At the PBEsol level, Sn on Sb's site in zinc-blende GaSb (F-43m) (charge -1) (remark: the host's gap nearly or wholly closes in this functional) shows a Sn–Ga bond-stretching stiffness for each of the 4 Ga atoms closest to Sn of 6.3 eV/Å².